[DFT (r2SCAN)] PtCo4Mn in P2/m, No. 10: density of states within about 0.2 eV of the Fermi level = 0.629 states/eV per atom, spin polarisation near the Fermi level = -49.55 %, largest spin moment on one atom = 3.525 μB
[DFT (PBEsol)] CoRu3NbTi3 in P4mm, No. 99: density of states within about 0.2 eV of the Fermi level = 0.563 states/eV per atom, spin polarisation near the Fermi level = 15.53 %, largest spin moment on one atom = 1.157 μB, magnetocrystalline anisotropy (positive for an easy axis) = 0.003 meV/atom, magnetocrystalline anisotropy per volume (positive for an easy axis) = 0.031 MJ/m³, orbital moment of the most magnetic element = 0.056 μB
[HSEsol+SOC] rock salt gallium monophosphide: density of states within about 0.2 eV of the Fermi level = 0.450 states/eV per atom, mean Fermi velocity = 8.888 10⁵ m/s
[DFT-LDA] Pd2IrGe4 in P-1, No. 2, under uniaxial strain of +1% in the [001] direction: density of states within about 0.2 eV of the Fermi level = 0.334 states/eV per atom
[DFT-LDA] HfMgTi2As2 in I4mm (remark: doubtful: the average over energy may be far from the value at the Fermi level itself, and can even change the other way): density of states within about 0.2 eV of the Fermi level = 0.972 states/eV per atom
[DFT (PBEsol)] PdCoSi in P4/nmm, No. 129, at the lattice parameters of PdPtSi: density of states within about 0.2 eV of the Fermi level = 0.623 states/eV per atom
[vdW-DF] NiZr2Si2 in Immm, No. 71, at the lattice parameters of Zr2PdSi2: density of states within about 0.2 eV of the Fermi level = 0.837 states/eV per atom
[DFT-LDA] SnY3Mg2 in P-3m1, No. 164, at the lattice parameters of Mg2Y3Al: density of states within about 0.2 eV of the Fermi level = 0.768 states/eV per atom